Crystal & Symmetry & Case & expt. & Functional & Remark & Result \\
\hline
δ-Cr & - & vanadium on a lattice site (14-fold site), 1 in every 32 substituted & - & r2SCAN+rVV10 & - & substitutional energy -0.15 eV \\
Y2ScAu intermetallic & Imm2, No. 44 & - & - & OFR2 & - & computed energy gap 0.00 eV \\
S & P3221, No. 154 & point defect Cd_S (site 1 of 2), 3.7% Cd doping & undoped S (Fddd): band gap = 2.65 eV (298 K) & GW (G0W0 from PBEsol) & - & computed widest band gap in the vicinity of the Fermi level 2.440 eV; computed highest occupied to lowest unoccupied eigenvalue gap 2.440 eV \\
Mg2Sn5 intermetallic & P4/mbm, No. 127 & - & - & HSE06 & doubtful & density of states N(E) averaged over approximately EF ± 0.4 eV 0.405 states/eV per atom \\
CsLiZrF6 (cesium lithium zirconium fluoride) & P312, No. 149 & (11-20) surface, 5.5 Å thick film & - & PBEsol & - & conduction band minimum below the vacuum level 1.95 eV \\
Ag8Zn2Ga intermetallic & - & (001) slab, ca. 12 Å thick, in the ordered crystal's own setting, outermost Ag sites occupied by Mg & - & LDA & - & work function 3.75 eV \\
Pt2Sn3 intermetallic & P63/mmc, No. 194 & point defect Ni_Sn (10-fold site), 16.7% Ni doping & - & HSE06 & - & density of states N(E) averaged over approximately EF ± 0.4 eV 0.274 states/eV per atom; spin polarization around the Fermi energy -1.23 %; net spin magnetisation per cell 1.062 Bohr magnetons; maximum local spin moment 1.011 Bohr magnetons \\
VSn4Se10 & C2/m & sheet, 2 layers & - & WC & - & computed energy gap 0.00 eV \\
Au4Ag3Cd2 intermetallic & C2/m, No. 12 & - & - & r2SCAN & - & bulk elastic modulus 117 GPa \\
MnPtSe2S2 & P2/m & - & - & r2SCAN+rVV10 & not the ground state & crystallographic density Dx 6.458 g/cm3; mean nearest-neighbour distance 2.404 angstrom; lattice parameter a 5.607 angstrom; unit-cell parameter b 3.553 angstrom; length of lattice vector c 6.093 angstrom; β (conventional cell) 90.80 ° \\
CoCu2Pd6 intermetallic & Immm, No. 71 & - & - & PBEsol & - & density of states N(E) averaged over approximately EF ± 0.4 eV 1.270 states/eV per atom; spin polarization around the Fermi energy -36.47 %; maximum local spin moment 2.073 Bohr magnetons; mixing energy relative to CoPd8 and CoCu8 in the I4/mmm structure -26.93 meV per atom \\
Sr2Ca3Zn2 intermetallic & P-1, No. 2 & neutral point defect Sr_Ca (3-fold site), 35-atom cell, μi = μi(pure element) & - & MS-PBEl & doubtful: it includes the strain energy of another functional's geometry & formation enthalpy 0.18 eV \\
Hf2Au3Cu & P4mm & (110) surface, 9.8 Å film & - & r2SCAN & - & surface energy 1.24 J m-2 \\
LiLa2FeO6 (lithium lanthanum iron oxide) & R-3, No. 148 & point defect Be_Fe, 1 in every 4 substituted & - & r2SCAN & not the ground state & maximum local spin moment 2.461 Bohr magnetons \\
IrRhZn4Si2 & - & (11-20) film, about 8 Å thick, with Pt for the outermost Ir & - & v2-sregTM & - & work function 4.73 eV \\
rock-salt YN & Fm-3m & - & - & r2SCAN & - & conduction-band effective mass 0.21 mₑ \\